DFT results

At the r2SCAN shifted to the HSE06 gap level, Ca3SeS2 in No. 164 shows a refractive index at long wavelengths of 2.16, an electronic permittivity of 4.69, a refractive index at 589 nm of 2.25, a birefringence at long wavelengths of 0.001, a birefringence at 589 nm of 0.001 and a Abbe number of 18.

At the r2SCAN+rVV10 shifted to the HSE06 gap level, C32H32N2O4S4 in No. 2 shows a refractive index at long wavelengths of 2.04, an electronic permittivity of 4.18, a refractive index at 589 nm of 2.35, a birefringence at long wavelengths of 0.933, a birefringence at 589 nm of 1.801 and an onset of direct absorption at 1 per μm of 1.85 eV.

According to r2SCAN+rVV10 shifted to the HSE06 gap, C11H13Br2N3Ni in No. 2 has a refractive index at long wavelengths of 1.76, an electronic permittivity of 3.10, a refractive index at 589 nm of 1.79, a birefringence at long wavelengths of 0.157, a birefringence at 589 nm of 0.165 and a Abbe number of 32.

At the r2SCAN shifted to the HSE06 gap level, K2HgSn in No. 63 shows a refractive index at long wavelengths of 3.65, an electronic permittivity of 13.3, a refractive index at 589 nm of 4.30, a birefringence at long wavelengths of 0.862, a birefringence at 589 nm of 3.193 and an onset of direct absorption at 1 per μm of 0.55 eV.

At the r2SCAN+rVV10 shifted to the HSE06 gap level, C11H6ClN4O3Re in No. 2 shows a refractive index at long wavelengths of 2.05, an electronic permittivity of 4.22, a refractive index at 589 nm of 2.32, a birefringence at long wavelengths of 0.430, a birefringence at 589 nm of 0.699 and an onset of direct absorption at 1 per μm of 2.25 eV.

According to r2SCAN+rVV10 shifted to the HSE06 gap, C6H10N3O11P2Tb in C2/c has a refractive index at long wavelengths of 1.64, an electronic permittivity of 2.69, a refractive index at 589 nm of 1.66, a birefringence at long wavelengths of 0.107, a birefringence at 589 nm of 0.116 and a Abbe number of 48.

According to r2SCAN+rVV10 shifted to the HSE06 gap, C8H9BF5NS in P-1 has a refractive index at long wavelengths of 1.68, an electronic permittivity of 2.84, a refractive index at 589 nm of 1.72, a birefringence at long wavelengths of 0.249, a birefringence at 589 nm of 0.277 and a Abbe number of 31.

At the r2SCAN+rVV10 shifted to the HSE06 gap level, BSeCl in C2/m shows a refractive index at long wavelengths of 2.07, an electronic permittivity of 4.28, a refractive index at 589 nm of 2.22, a birefringence at long wavelengths of 0.603, a birefringence at 589 nm of 0.819 and a Abbe number of 6.9.

At the r2SCAN shifted to the HSE06 gap level, Ca2(PO4)Br in No. 57 shows a refractive index at long wavelengths of 1.76, an electronic permittivity of 3.11, a refractive index at 589 nm of 1.78, a birefringence at long wavelengths of 0.019, a birefringence at 589 nm of 0.019 and a Abbe number of 51.

At the r2SCAN shifted to the HSE06 gap level, Ba2La3Si3O12F in No. 176 shows a refractive index at long wavelengths of 1.76, an electronic permittivity of 3.11, a refractive index at 589 nm of 1.78, a birefringence at long wavelengths of 0.007, a birefringence at 589 nm of 0.007 and a Abbe number of 59.

According to r2SCAN shifted to the HSE06 gap, BaSr(O2)2 in C2/m has a refractive index at long wavelengths of 1.79, an electronic permittivity of 3.20, a refractive index at 589 nm of 1.81, a birefringence at long wavelengths of 0.152, a birefringence at 589 nm of 0.159 and a Abbe number of 47.

According to r2SCAN+rVV10 shifted to the HSE06 gap, Cs3TmAc2Se6 in No. 12 has a refractive index at long wavelengths of 2.20, an electronic permittivity of 4.82, a refractive index at 589 nm of 2.32, a birefringence at long wavelengths of 0.069, a birefringence at 589 nm of 0.093 and a Abbe number of 12.

At the r2SCAN+rVV10 shifted to the HSE06 gap level, C15H14F2O3S in P-1 shows a refractive index at long wavelengths of 1.74, an electronic permittivity of 3.04, a refractive index at 589 nm of 1.78, a birefringence at long wavelengths of 0.299, a birefringence at 589 nm of 0.337 and a Abbe number of 27.

According to r2SCAN shifted to the HSE06 gap, zircon-type PaSiO4 has a refractive index at long wavelengths of 1.82, an electronic permittivity of 3.33, a refractive index at 589 nm of 1.85, a birefringence at long wavelengths of 0.039, a birefringence at 589 nm of 0.036 and an onset of direct absorption at 1 per μm of 3.26 eV.

At the r2SCAN+rVV10 shifted to the HSE06 gap level, InAlCl4 in Pnma shows a refractive index at long wavelengths of 1.81, an electronic permittivity of 3.29, a refractive index at 589 nm of 1.86, a birefringence at long wavelengths of 0.032, a birefringence at 589 nm of 0.033 and a Abbe number of 26.

According to r2SCAN shifted to the HSE06 gap, Li6OsN4 in No. 137 has a refractive index at long wavelengths of 2.59, an electronic permittivity of 6.73, a refractive index at 589 nm of 1.67, a birefringence at long wavelengths of 0.394, a birefringence at 589 nm of 0.007 and an onset of direct absorption at 1 per μm of 1.27 eV.

According to r2SCAN shifted to the HSE06 gap, Mg3Si6P8 in No. 212 has a refractive index at long wavelengths of 2.86, an electronic permittivity of 8.18, a refractive index at 589 nm of 3.15, an onset of direct absorption at 1 per μm of 2.73 eV, a calculated onset above band gap of 0.04 eV and an onset of direct absorption at 10 per μm of 2.93 eV.

According to r2SCAN+rVV10 shifted to the HSE06 gap, ordered KTe0.5Se1.5 in No. 14 has a refractive index at long wavelengths of 2.22, an electronic permittivity of 4.92, a refractive index at 589 nm of 2.44, a birefringence at long wavelengths of 0.187, a birefringence at 589 nm of 0.247 and an onset of direct absorption at 1 per μm of 2.69 eV.

At the r2SCAN shifted to the HSE06 gap level, Rb3InH6 in Cmc21 shows a refractive index at long wavelengths of 1.62, an electronic permittivity of 2.64, a refractive index at 589 nm of 1.67, a birefringence at long wavelengths of 0.009, a birefringence at 589 nm of 0.011 and a Abbe number of 19.

At the r2SCAN+rVV10 shifted to the HSE06 gap level, C14H12N2O4S in No. 4 shows a refractive index at long wavelengths of 1.79, an electronic permittivity of 3.19, a refractive index at 589 nm of 1.84, a birefringence at long wavelengths of 0.356, a birefringence at 589 nm of 0.409 and a Abbe number of 19.

At the r2SCAN shifted to the HSE06 gap + spin-orbit coupling level, Rb2BePo2 in Ibam shows a refractive index at long wavelengths of 2.36, an electronic permittivity of 5.57, a refractive index at 589 nm of 2.67, a birefringence at long wavelengths of 0.150, a birefringence at 589 nm of 0.172 and an onset of direct absorption at 1 per μm of 1.85 eV.

According to r2SCAN+rVV10 shifted to the HSE06 gap, RbScGeS3 in P21/m has a refractive index at long wavelengths of 2.56, an electronic permittivity of 6.53, a refractive index at 589 nm of 2.96, a birefringence at long wavelengths of 0.476, a birefringence at 589 nm of 0.969 and an onset of direct absorption at 1 per μm of 1.87 eV.

According to r2SCAN+U shifted to the HSE06 gap, tetragonal MnSiO3 garnet has a refractive index at long wavelengths of 1.80, an electronic permittivity of 3.23, a refractive index at 589 nm of 1.82, a birefringence at long wavelengths of 0.000, a birefringence at 589 nm of 0.000 and a Abbe number of 57. As measured, MnSiO3 (rhodonite, P-1) has a refractive index of 1.733 (at 589 nm) and a size of the birefringence of 0.014 (natural gem mineral).

At the r2SCAN shifted to the HSE06 gap level, Ba3OsO7 in P4/mbm shows a refractive index at long wavelengths of 2.60, an electronic permittivity of 6.75, a refractive index at 589 nm of 2.61, a birefringence at long wavelengths of 0.020, a birefringence at 589 nm of 0.139 and an onset of direct absorption at 1 per μm of 1.25 eV.